Computed values

| crystal | space group | case | functional | remark | result | observed |
|---|---|---|---|---|---|---|
| indium gallium arsenide (InGa3As4) | P-43m | - | DFT (PBEsol) | doubtful: the gap is so narrow that the bands may be inverted | hole effective mass mh* harmonically averaged over directions 0.046 m_e | - |
| In2GaAlO6 | R3 | - | PBE+D3(BJ) | - | hole effective mass mh* harmonically averaged over directions 1.689 m_e; mixing energy relative to In3AlO6 and Ga3AlO6 in the R3 structure 7.519 meV/atom | - |
| strontium calcium magnesium oxide (SrCaMg2O8) | P-1 | - | DFT-LDA | - | hole effective mass mh* harmonically averaged over directions 1.373 m_e | - |
| thallium oxide (Tl2O) | R-3m | 2D slab, 4L | r2SCAN+rVV10 | doubtful | hole effective mass mh* harmonically averaged over directions 0.263 m_e | - |
| indium bismuth gallium oxide (In2BiGaO6) | R3 | - | WC | - | hole effective mass mh* harmonically averaged over directions 1.927 m_e; mixing energy relative to In3GaO6 and Bi3GaO6 in the R3 structure -2.254 meV/atom | - |
| yttrium scandium indium nitride (YScInN3) | I4mm | - | r2SCAN+rVV10 | - | hole effective mass mh* harmonically averaged over directions 0.403 m_e | - |
| In2Sc3AlN6 | Cm | - | DFT (PBEsol) | doubtful | hole effective mass mh* harmonically averaged over directions 0.792 m_e | - |
| Ge2AsP | Cm | - | PBE+D3 | - | hole effective mass mh* harmonically averaged over directions 0.308 m_e | - |
| hafnium zirconium tin sulfide (HfZrSn2S8) | Pm | - | DFT-LDA | - | hole effective mass mh* harmonically averaged over directions 0.695 m_e | - |
| TiSiN2O | Cc | - | rVV10+U | doubtful | hole effective mass mh* harmonically averaged over directions 2.625 m_e | - |
| indium bismuth gallium oxide (InBi2GaO6) | R3 | - | DFT (PBE) | - | hole effective mass mh* harmonically averaged over directions 2.946 m_e; mixing energy relative to In3GaO6 and Bi3GaO6 in the R3 structure -34.51 meV/atom | - |
| LaGe2TaO8 | I-4m2 | - | DFT (PBEsol) | doubtful | hole effective mass mh* harmonically averaged over directions 0.835 m_e | - |
| gallium aluminum arsenide (GaAl4As5) | Cm | - | r2SCAN meta-GGA | - | hole effective mass mh* harmonically averaged over directions 0.241 m_e | - |
| Sb6SSe2Te6 | Cm | 2D slab, 1 layer thick | PBE+D3(BJ) | - | hole effective mass mh* harmonically averaged over directions 0.311 m_e | - |
| HfPtS2Se2 | Pm | - | optB88-vdW | - | hole effective mass mh* harmonically averaged over directions 0.839 m_e; polycrystalline shear modulus in the Voigt-Reuss-Hill approximation 22.15 GPa; aggregate Young's modulus Y (VRH) 56.06 GPa; Poisson's ratio (Hill) 0.266 | - |
| copper aluminum oxide (CuAl5O8) | Pmna | - | DFT (PBEsol) | doubtful | hole effective mass mh* harmonically averaged over directions 3.224 m_e | - |
| ScSbSe2Te | R3m | - | PBE+D3(BJ) | - | hole effective mass mh* harmonically averaged over directions 0.560 m_e | - |
| Y2LaScSi4O14 | C2 | - | DFT-LDA | doubtful | hole effective mass mh* harmonically averaged over directions 2.442 m_e | - |
| beta-GaSe | P63/mmc | - | PBE+D3(BJ) | - | hole effective mass mh* harmonically averaged over directions 0.216 m_e | hole mass 0.2 m_e (hexagonal, along c) |
| Ga2Al3P3As2 | Imm2 | - | DFT-LDA | - | hole effective mass mh* harmonically averaged over directions 0.222 m_e | - |
| W2Se3S | Cm | 2D slab, 2L | GLLB-SC | doubtful | hole effective mass mh* harmonically averaged over directions 1.093 m_e | - |
| Si2Te3S | C2 | - | mBJ | - | hole effective mass mh* harmonically averaged over directions 0.968 m_e | - |
| HfZrSn2O8 | P222 | - | vdW-DF | doubtful | hole effective mass mh* harmonically averaged over directions 1.706 m_e | - |
| HfTiGe2Te8 | Cm | - | r2SCAN+rVV10 | doubtful: the gap is so narrow that the bands may be inverted | hole effective mass mh* harmonically averaged over directions 0.368 m_e | - |
| SnGeSeTe | P21/m | - | DFT-LDA | - | hole effective mass mh* harmonically averaged over directions 0.357 m_e | - |
| In2TeSe | R3m | 2D slab, 1 layer thick | LDA (VWN) | - | hole effective mass mh* harmonically averaged over directions 0.212 m_e | - |
| Sn3Ge5S3Se5 | Pm | 2D slab, 2L | rev-vdW-DF2 | - | hole effective mass mh* harmonically averaged over directions 0.272 m_e | - |
| scandium aluminum nitride (Sc2AlN3) | C2/m | - | DFT (PBEsol) | doubtful: the gap is so narrow that the bands may be inverted | hole effective mass mh* harmonically averaged over directions 0.416 m_e | - |
| strontium lead lanthanum oxide (SrPbLa4O8) | Amm2 | - | DFT (PBE) | - | hole effective mass mh* harmonically averaged over directions 2.754 m_e; highest phonon frequency at q = 0 for the cell used in the calculation 482.8 1/cm | - |
| indium gallium selenide (InGa5Se6) | Cm | - | DFT-LDA | - | hole effective mass mh* harmonically averaged over directions 0.176 m_e | - |
| HfPtSSe3 | Pm | 2D slab, 2L | r2SCAN meta-GGA | - | hole effective mass mh* harmonically averaged over directions 0.584 m_e | - |
| HfSn3Si2Ge2O16 | Pmm2 | - | DFT (PBEsol) | - | hole effective mass mh* harmonically averaged over directions 1.434 m_e; mixing energy relative to Sn2SiGeO8 and Hf2SiGeO8 in the Immm structure 5.163 meV/atom | - |